First-principles data

Within r²SCAN+rVV10, the HfGeTe4(010) surface in Cmc21, #36 is found to have an electron affinity (semilocal DFT) of 4.20 eV and an E_vac − E_VBM (semilocal DFT) of 4.54 eV.

Within r2SCAN, a (111)-oriented surface of calcium dysprosium telluride CaDy2Te4 in P2/m, #10 (remark: 4f levels left out) is found to have an electron affinity (semilocal DFT) of 4.07 eV and an E_vac − E_VBM (semilocal DFT) of 4.99 eV.